First-principles data

scheelite strontium tungstate, Mn incorporated on the W sublattice (Mn_{W}), 1 of 8 replaced
functional: HLE16
net spin magnetic moment per cell: 1.003 Bohr magnetons
highest spin moment of any atom: 1.208 Bohr magnetons